compound & symmetry & system & functional & remark & result \\
\hline
aqueous cleavage of the Si-O bond of Si(CH3)(OCH3)(CH2OC(O)(C(CH3)(=CH2)))-OCH3 by OH⁻ & - & 3 additional explicit water molecules, 1 M etchant, associative mechanism & r2SCAN-D4/SMD//B3LYP-D4 & this method missed its lab check & ΔGRC relative to isolated reactants (T = 25 °C) 28.2 kJ/mol; Gibbs free energy of the first transition state (Si-O bond formation) relative to the separated reactants at 25 °C 54.0 kJ/mol; ΔGIM relative to the sum of the isolated reactants (adduct intermediate, T = 25 °C) 22.5 kJ/mol; G(TS2) − G(separated reactants) for the Si–O bond-breaking step at 25 °C 39.2 kJ/mol; relative Gibbs energy of the post-reaction complex (25 °C, separated reactants as zero) -19.1 kJ/mol \\
Ca+Si co-substituted rocksalt Al0.67Sc0.33N (cation-site fractions: 4.17% Ca, 4.17% Si) & - & 0 GPa, Al28Sc16Si2Ca2N48 quasirandom supercell, single configuration & r²SCAN & the same calculation in r2SCAN+rVV10 missed its lab check & energy difference from the wurtzite phase, E − E_wurtzite 182.4 meV per formula unit \\
amorphous In-Ga-Zn-O (In:Ga:Zn = 1:4:1) & - & Ga atom (neighbours O at 1.86, 1.90, 1.94 and 2.10 Å; H at 1.67 Å; nearest metal Ga at 2.99 Å; 1.67 Å from the defect) at an O vacancy holding two H (charge +2; as one H on metal and a hydroxyl; the missing O was bonded to 1 In and 2 Ga; nearest metals Ga at 1.6 Å, Ga at 2.0 Å, In at 2.6 Å, Ga at 3.2 Å and Ga at 3.3 Å) & r²SCAN & not checked against measurements; a learned potential made the glass; without the cell's charged background, about 0.2 eV higher per unit of positive charge; with the core hole its sign may differ & Ga 1s binding energy shift in the initial-state approximation, relative to the Ga mean in the pristine film 0.19 eV; initial-state contribution to the Ga 1s binding energy shift, referenced to the same atom with no defect present 0.22 eV \\
amorphous Al2O3 on an amorphous Si3N4 substrate & - & Al atom (bonded to 4 O at 1.69 to 1.82 Å; 1.2 Å into the amorphous Al2O3 from the interface) in a stack & r2SCAN ΔSCF on HSE06 geometries & atoms' shifts narrowly missed their lab check; one small model of the interface; the frozen core made Al's shifts 12% off in test molecules & Al 2p core-electron binding energy shift (ΔCEBE), with the a-Al2O3 interior average set to zero -0.98 eV \\
gas-phase reaction NH3 + Si(OCH3)(OSiH3)3 → CH3OH + Si(NH2)(OSiH3)3 & - & second reactant: a molecular model of a methoxy group; surface modeled: silica & transition-state theory with Eckart tunneling on PBE0-D3(BJ)//ωB97X-D3(BJ) & not checked against measurements & decadic logarithm of the reaction rate constant in cm³ per molecule per second at 100 °C in the high-pressure limit -33.1; decadic logarithm of the reaction rate constant in cm³ per molecule per second at 200 °C in the high-pressure limit -29.3; decadic logarithm of the reaction rate constant in cm³ per molecule per second at 300 °C in the high-pressure limit -26.7; decadic logarithm of the reaction rate constant in cm³ per molecule per second at 400 °C in the high-pressure limit -24.9 \\
fcc Ir(111)/Ir(111) interface with 12.1 × 10¹⁴ S atoms/cm² between the two sides & - & aligned leads with parallel close-packed rows, layers given bottom to top & PBEsol + Landauer transport & the same calculation in r2SCAN missed its lab check on sharp joins of pure metals; an idealized interface & Sharvin-corrected specific resistance 0.832 fΩ m²; ⟨R⟩, average electron reflection probability 61.2 %; Landauer conductance per unit cross-sectional area 0.7354 ×10¹⁵ S/m² \\
Cu2O & Pn-3m & Mo on Cu's site & r²SCAN & this charge state isn't settled & nearest-neighbour Mo–O distance, charge state +2 1.99 Å; Mo displacement from the ideal lattice site, charge state +2 0.28 Å \\
surface dissociation step AlH2(CH3)* + * → AlH(CH3)* + H* on Al/Sc-terminated Al3Sc(111) & - & - & RPBE//rev-vdW-DF2 & the top lies below the separated reactants or products & activation energy (Ea) relative to the adsorbed reactant state -0.01 eV; TS energy vs. gas-phase reactant -1.42 eV \\
HexSH adsorbed on W(110), with half a layer of O in threefold hollows (2×1) & - & coverage 0.88 per nm², reacted: split into C6H13S (on W) and H (on W), 1 S-H bond opened & rev-vdW-DF2 & not checked against measurements; other products may be lower & energy change on reactive adsorption of the gas-phase molecule (negative if exothermic) -2.66 eV \\
polar orthorhombic (Pca21) ZrO2 with Ce on 6.25% of the cation sites & - & (001) film at -3% biaxial strain, one quasi-random Zr30Ce2O64 cell, single domain, axis 1 the long one and 3 along the polarization as counted from fluorite & r²SCAN & not checked against measurements; functionals disagree widely & piezoelectric strain coefficient d33,f of a clamped thin film, normal to the film plane -1.15 pm/V \\
TiI2_ad + H_ad → TiI_ad + HI_ad on TiSi(210) (Si-terminated, b < c < a) & - & - & RPBE//rev-vdW-DF2 & this method puts whole depositions too far uphill & ΔrE for separately adsorbed species 1.93 eV \\
m-HfO2(010) with TiN(001) top and bottom electrodes and 7.5 additional O atoms per nm² & - & O atom (bonded to 3 Hf at 2.04 to 2.11 Å; 2.5 Å from the defect's centre; 4.0 Å into the monoclinic HfO2(010) from the electrode's outer plane) at F on O's site (1.6 Å into the monoclinic HfO2(010) from the electrode's outer plane) in a stack & r2SCAN ΔSCF & atoms' shifts narrowly missed their lab check; one small model of the interface; the oxide's binding energies are probably too high & O 1s core-level binding energy referenced to EF and calibrated against one experimental peak 530.72 eV \\
wurtzite gallium nitride & P6_3mc, #186 & nearest-neighbor P_N–N_i pair, most stable configuration of each charge state & DD-r2SCAN & not checked against measurements & lowest diagonal component of the elastic dipole tensor in its principal axes, for charge state +1 and a Fermi level at the valence band edge (positive if it swells the crystal) 11.2 eV; median eigenvalue of Pij for q = +1 and EF = Ev (positive = lattice expansion) 21.6 eV; most positive principal value of the elastic dipole tensor for charge state +1, Fermi level pinned at the VBM (positive for an expansive defect) 37.6 eV \\
Br2 adsorbed on TiN(111), with a full layer of NH in the places of the next N & - & coverage 1.08 per nm², reacted: split into Br (on Ti) and Br (unbound), 1 Br-Br bond opened & r2SCAN+rVV10 & an idealized termination & q_Bader(adsorbate), summed over its original atoms -1.23 e; Δφ upon adsorption 2.63 eV \\
Zr3Si & P42/n & - & rev-vdW-DF2 & - & enthalpy of formation at 298 K (harmonic approximation) -0.572 eV/atom \\
gas-phase reaction Ga(dmae)3 → Ga(dmae)2 + dmae & - & dmae: 2-dimethylaminoethoxo & a collision-limit estimate on ωB97M-V//PBE0-D3(BJ) & not checked against measurements & log10 k∞ (s⁻¹), upper bound, 200 °C -23.7; log10 k∞ (s⁻¹), upper bound, 300 °C -15.8; log10 k∞ (s⁻¹), upper bound, 400 °C -10.3 \\